CsBeVO4 (space group F-43m) by r2SCAN+rVV10 → average volume per atom 16.3 A^3/atom
KLu$_{3}$Au$_{2}$O$_{6}$ (space group R$\bar{3}$m) by PBE → ρ 9.16 g/cm^3, signed distance to the hull of all other phases (positive above) 78 meV per atom, crystal binding energy relative to isolated atoms 5.55 eV per atom
Lu3BO6 (space group Cmc21) by r2SCAN → ρ 9.15 g/cm^3, signed distance to the hull of all other phases (positive above) 68 meV per atom, crystal binding energy relative to isolated atoms 7.15 eV per atom
HgAuTeI (space group Pbcm) by r2SCAN+rVV10 → net spin moment 0.00 μ_B/atom
Na$_{7}$AsTe$_{2}$ (space group I4/mmm) by HSE06 → theoretical minimum direct energy gap 1.31 eV
TlUF$_{6}$ (space group R$\bar{3}$m) by r2SCAN → theoretical minimum direct energy gap 2.12 eV
Lu$_{6}$VSb$_{2}$ (space group P$\bar{6}$) by r2SCAN → average volume per atom 26.0 A^3/atom
Lu$_{3}$YN$_{4}$ (space group P4/mmm) by r2SCAN → net spin moment 0.00 μ_B/atom
Mn$_{4}$Rh$_{3}$Te$_{4}$ (space group P$\bar{4}$3m) by r2SCAN → ρ 7.68 g/cm^3, crystal binding energy relative to isolated atoms 3.92 eV per atom, total density of states (TDOS) at E$_{F}$ 0.39 per eV per atom
perovskite-type RbNbO$_{3}$ (space group Amm2) by r2SCAN → ρ 5.45 g/cm^3, signed distance to the hull of all other phases (positive above) 28 meV per atom, crystal binding energy relative to isolated atoms 5.84 eV per atom
TlCl (space group P6$_{3}$/mmc) by r2SCAN → ρ 6.00 g/cm^3, signed distance to the hull of all other phases (positive above) 16 meV per atom, crystal binding energy relative to isolated atoms 2.85 eV per atom; vs measured: TlCl (Pm-3m): cohesive energy = 508 kJ/mol (heats of formation); TlCl (cubic, Pm-3m): density = 7.004 g/cm³
Pa$_{2}$Pt$_{2}$Sn (space group Cmmm) by r2SCAN → largest local moment 0.50 μB, magnetisation μ$_{0M}$ 0.00 T, absolute DOS spin polarization at E$_{F}$ 0.0 %, energy advantage of parallel spin alignment over the best alternative arrangement -13 meV per magnetic atom